Simulation summary

Task: estimate the transition-state theory on r2SCAN+rVV10 result for the reaction Mg-O + HF → Mg-F + H-O of one molecule with one Mg-O bond in amorphous MgSiO3 (at one 2.02 Å bond picked for a low product, with the attacked Mg bonded to 5 O, and the leaving O to 1 Si and 2 Mg at angles of 91° and 137° to the bond) (remark: not checked against measurements; a learned potential made the glass; other bonds change too; the search is unsure in glasses with a metal; rough, as the saddle's unstable mode wasn't resolved; a higher saddle may lie on the way; counted from a lower form of the glass; no tunnelling or back reaction).
Answer: log10 of the number of reactions per bond per second at 400 °C when equilibrated with the gas at 1 bar 5.0 and log10 of the number of reactions per bond per second at 900 °C when equilibrated with the gas at 1 bar 5.6